With r2SCAN+rVV10, we obtain for hexagonal Mg(0001) on top of rhombohedral KPrO₂(0001) a shortest interfacial contact distance of 3.73 Å and an interfacial dipole energy of 2.03 eV.

With r2SCAN+rVV10, we obtain for tetragonal SnO₂(100) on top of cubic CsPbCl₃(110) a work of interfacial separation of 0.682 J/m2, a shortest interfacial contact distance of 2.47 Å and an interfacial dipole energy of 1.01 eV.

Calculations on cubic CuBC₄N₄ (copper(I) tetracyanoborate) (P-43m, #215) with DD-r2SCANH with spin-orbit coupling yield a calculated E_gap of 6.31 eV.

Calculations on cubic LaMg₃(110) on top of InSe(0001) (P-6m2), fit 2 with r2SCAN+rVV10 (remark: this method failed a lab check: work of separation) yield a work of interfacial separation of 1.24 J/m2.